r2SCAN+rVV10 predicts that the (001) surface of scandium vanadate in C2/m (atoms: as cut) has a semilocal IP of 6.81 eV and an electron affinity χ from a semilocal functional of 4.26 eV. r2SCAN+rVV10 predicts that the (0001) surface of Sc2ON2H2 in P-3m1 has a semilocal IP of 4.91 eV and an electron affinity χ from a semilocal functional of 1.82 eV. r2SCAN+rVV10 predicts that the (0001) surface of NiBeF6 in R-3 (remark: a learned potential puts a cut that couldn't be used 0.18 J/m² lower) has a semilocal IP of 10.75 eV and an electron affinity χ from a semilocal functional of 9.02 eV. r2SCAN meta-GGA predicts that the (0001) surface of Mg4Sb2O9 in P-3c1 has a semilocal IP of 5.90 eV and an electron affinity χ from a semilocal functional of 2.17 eV. r2SCAN+rVV10 predicts that the (0001) surface of Mg4W3Mo2N10H2 in P63/mmc has a semilocal IP of 1.42 eV and an electron affinity χ from a semilocal functional of 0.83 eV. r2SCAN+rVV10 gives the (001) surface of ScCuSrBaO3Te in P4/nmm a semilocal IP of 1.87 eV and an electron affinity χ from a semilocal functional of 0.32 eV. r2SCAN+rVV10 predicts that the (0001) surface of LaNaTe2 in R-3m (remark: about 1.2 eV more on a face of like energy) has a semilocal IP of 3.88 eV and an electron affinity χ from a semilocal functional of 2.12 eV. r2SCAN meta-GGA predicts that the (11-20) surface of GaTlO3 in P6_3/mmc (against: water) has a semilocal IP of 6.21 eV and an electron affinity χ from a semilocal functional of 5.36 eV. r2SCAN meta-GGA predicts that the (001) surface of ordered SrSmGa0.75Al0.25O4 in C2 (against: CdTe) (remark: 4f levels left out) has a semilocal IP of 4.51 eV and an electron affinity χ from a semilocal functional of 0.08 eV. r2SCAN+rVV10 predicts that the (112) surface of AlBa3HO4 in I4/mcm (remark: about 2.1 eV more on a face of like energy) has a semilocal IP of 2.82 eV and an electron affinity χ from a semilocal functional of -1.33 eV. r2SCAN+rVV10 predicts that the (101) surface of ZnHgGeS4 in I-4 has a semilocal IP of 6.65 eV and an electron affinity χ from a semilocal functional of 4.41 eV. r2SCAN meta-GGA gives the (0001) surface of BaRa2K2O4 in R-3m a semilocal IP of 1.08 eV and an electron affinity χ from a semilocal functional of -1.48 eV. r2SCAN+rVV10 gives the (100) surface of La2SiO4Se in Pbcm a semilocal IP of 5.77 eV and an electron affinity χ from a semilocal functional of 2.83 eV. r2SCAN meta-GGA predicts that the (1-10) surface of LuCs3H6 in P-1 (remark: the crystal distorts in a learned potential) has a semilocal IP of 4.74 eV and an electron affinity χ from a semilocal functional of 1.69 eV. r2SCAN+rVV10 gives the (010) surface of barium tantalum oxynitride in Cmcm a semilocal IP of 2.79 eV and an electron affinity χ from a semilocal functional of 1.50 eV. r2SCAN+rVV10 predicts that the (111) surface of mercury ferrite in Fd-3m (remark: a learned potential puts a cut that couldn't be used 0.24 J/m² lower) has a semilocal IP of 5.43 eV and an electron affinity χ from a semilocal functional of 4.52 eV. r2SCAN+rVV10 gives the (001) surface of MoTiHfO7 in P2_1/m (remark: the crystal distorts in a learned potential) a semilocal IP of 8.64 eV and an electron affinity χ from a semilocal functional of 6.13 eV. r2SCAN+rVV10 predicts that the (110) surface of TiFeCoAl in F-43m has a semilocal IP of 4.68 eV and an electron affinity χ from a semilocal functional of 4.24 eV. r2SCAN meta-GGA predicts that the (010) surface of HfY2Ca2Si3O13 in P2_1/m has a semilocal IP of 6.33 eV and an electron affinity χ from a semilocal functional of 0.66 eV. r2SCAN+rVV10 gives the (001) surface of Rb4AsBr3 in P21 (remark: from the mean of two faces 0.6 eV apart; about 0.4 eV more on a face of like energy) a semilocal IP of 2.28 eV and an electron affinity χ from a semilocal functional of 1.34 eV. r2SCAN+rVV10 predicts that the (001) surface of GeAsS3F in C2/m (remark: about 2.6 eV less on a face of like energy) has a semilocal IP of 7.91 eV and an electron affinity χ from a semilocal functional of 5.51 eV. r2SCAN+rVV10 predicts that the (100) surface of BeBa2SiO2N2 in C2/m has a semilocal IP of 1.46 eV and an electron affinity χ from a semilocal functional of -1.86 eV. r2SCAN+rVV10 gives the (100) surface of beta-NaFeO2-type magnesium silicon nitride a semilocal IP of 5.72 eV and an electron affinity χ from a semilocal functional of 0.97 eV. r2SCAN+rVV10 gives the (010) surface of WO5PF in Cmcm a semilocal IP of 9.65 eV and an electron affinity χ from a semilocal functional of 6.21 eV.